First-principles data

At the G0W0@r²SCAN, with spin-orbit coupling where it matters, at 300 K level, Rb2BiTaO6 (space group Fm-3m) shows a density-of-states mass of the electrons by G0W0 of 0.56 mₑ.